Simulation summary

PET-OMat-S (machine-learned potential) gives Co4Al3Fe (Im-3m, cubic) an energy of formation of -0.46 eV/atom.
WC gives GeSi3 (P3m1, trigonal) a calculated smallest direct gap of 0.532 eV.